| Crystal | System | Method | Remark | Vacuum level at the polarization's positive face minus that at its negative face [eV] |
|---|---|---|---|---|
| a free-standing (111) film of 5 cation layers cut from polar orthorhombic (Pca21) HfO2 | polar axis c, at -3% biaxial strain, with 1 × (OH⁻ added on the positive face and H⁺ added on the negative face) per 42 Å² cell | PBEsol on r2SCAN+rVV10 geometries | not checked against measurements; sensitive to the arrangement of H | 0.05 |
| a free-standing (001) film of 4 cation layers cut from polar orthorhombic (Pca21) ZrO2 | polar axis c, with 2 H2O taken up on each face and 1 × (H⁺ taken off on the positive face and H⁺ added on the negative face) per 27 Å² cell | LDA on r2SCAN+rVV10 geometries | not checked against measurements; sensitive to the arrangement of H | 0.37 |
| a free-standing (111) film of 6 cation layers cut from polar orthorhombic (Pca21) Hf0.5Zr0.5O2 | polar axis c, Hf and Zr in alternate planes, with 1 × (OH⁻ added on the positive face and H⁺ added on the negative face) per 45 Å² cell | r2SCAN on r2SCAN+rVV10 geometries | not checked against measurements; sensitive to the arrangement of H | 0.64 |